DFT results

low quartz (SiO2), point defect Sc_Si, charge +1, spin 1, about C1 symmetry, nucleus: O with 1 Si at 1.67 Å and 1 Sc at 2.18 Å, 2.9 Å from the atom with the most spin / r2SCAN on HSE06 geometries (remark: a lower, rearranged state exists; in a test radical the isotropic part was over 25% off the all-electron value) / ¹⁷O A_iso: -45.2 MHz / anisotropic part b of the ¹⁷O hyperfine interaction (A∥ = a_iso + 2b): -56.7 MHz
α-Al2O3, point defect In_Al, charge -1, spin 1/2, about C3 symmetry, nucleus: O with 4 Al at 1.80 to 2.03 Å, 4.23 Å from the atom with the most spin, mean of 3 alike / r2SCAN on HSE06 geometries (remark: this charge is never the stable one; in a test radical the isotropic part was over 25% off the all-electron value) / ¹⁷O A_iso: -11.8 MHz / anisotropic part b of the ¹⁷O hyperfine interaction (A∥ = a_iso + 2b): -0.68 MHz
ZnGaInO4 [P2/m, no. 10], point defect Pt_Ga, Ga and Zn ordered in rows, charge +2, spin 1/2, about C1 symmetry, nucleus: O with 1 Pt at 1.85 Å and 2 Zn at 2.10 to 2.13 Å, 1.85 Å from the atom with the most spin / r2SCAN on HSE06 geometries (remark: in a test radical the isotropic part was over 25% off the all-electron value) / ¹⁷O A_iso: -27.3 MHz / anisotropic part b of the ¹⁷O hyperfine interaction (A∥ = a_iso + 2b): -32.7 MHz
monoclinic HfO2, point defect Ta_Hf, charge 0, spin 1/2, about C1 symmetry, nucleus: O with 1 Ta at 2.01 Å and 2 Hf at 2.07 to 2.13 Å, 2.01 Å from the atom with the most spin / DD-PBE0 on HSE06 geometries / ¹⁷O A_iso: 4.29 MHz / anisotropic part b of the ¹⁷O hyperfine interaction (A∥ = a_iso + 2b): -3.04 MHz / CQ(¹⁷O): -1.50 MHz / spin density integrated over the atom's Voronoi cell: 0.031 electrons
4H-SiC, point defect O_i, 4H polytype, charge -1, spin 1/2, about Cs symmetry, nucleus: O with 1 C at 1.41 Å and 2 Si at 1.63 to 2.01 Å, part of the defect, 1.63 Å from the atom with the most spin / r2SCAN on HSE06 geometries (remark: this charge is never the stable one; probably depends on the cell's size; in a test radical the isotropic part was over 25% off the all-electron value) / ¹⁷O A_iso: -39.8 MHz / anisotropic part b of the ¹⁷O hyperfine interaction (A∥ = a_iso + 2b): -0.35 MHz
m-ZrO2, point defect Zr_i, charge +3, spin 1/2, about C1 symmetry, nucleus: O with 4 Zr at 2.03 to 2.25 Å, 2.03 Å from the atom with the most spin / DFT-HSE06 / ¹⁷O A_iso: -1.32 MHz / anisotropic part b of the ¹⁷O hyperfine interaction (A∥ = a_iso + 2b): -3.90 MHz / CQ(¹⁷O): -2.18 MHz / EFG asymmetry parameter η: 0.41 / spin density integrated over the atom's Voronoi cell: 0.028 electrons / net p-electron spin within the atom's projector augmented-wave sphere: 0.013 electrons
ZrSiO4 [I41/amd], vacancy of Zr, charge -3, spin 1/2, about Cs symmetry, nucleus: O with 1 Si at 1.61 Å and 2 Zr at 2.15 to 2.30 Å, 2.73 Å from the atom with the most spin, mean of 2 alike / DFT-HSE06 (remark: this charge is never the stable one; the state is in doubt) / ¹⁷O A_iso: -1.21 MHz / anisotropic part b of the ¹⁷O hyperfine interaction (A∥ = a_iso + 2b): -4.37 MHz / CQ(¹⁷O): -2.79 MHz / EFG asymmetry parameter η: 0.89 / spin density integrated over the atom's Voronoi cell: 0.022 electrons / net p-electron spin within the atom's projector augmented-wave sphere: 0.020 electrons
β-Ga2O3 [C2/m], interstitial C, charge +3, spin 1/2, about Cs symmetry, nucleus: O with 1 C at 1.37 Å and 2 Ga at 1.97 to 2.15 Å, 1.37 Å from the atom with the most spin, mean of 2 alike / DD-PBE0 on HSE06 geometries (remark: this charge is never the stable one) / ¹⁷O A_iso: -29.7 MHz / anisotropic part b of the ¹⁷O hyperfine interaction (A∥ = a_iso + 2b): -18.2 MHz / spin density integrated over the atom's Voronoi cell: 0.096 electrons
HfZrO4 [Pc], Ti on Hf's site, polar orthorhombic phase, Hf and Zr in alternate (001) planes, charge -1, spin 1/2, about C1 symmetry, nucleus: O with 2 Zr at 2.12 to 2.24 Å, 1 Ti at 2.14 Å and 1 Hf at 2.21 Å, 2.14 Å from the atom with the most spin / r2SCAN on HSE06 geometries (remark: in a test radical the isotropic part was over 25% off the all-electron value) / ¹⁷O A_iso: 0.23 MHz / anisotropic part b of the ¹⁷O hyperfine interaction (A∥ = a_iso + 2b): -1.90 MHz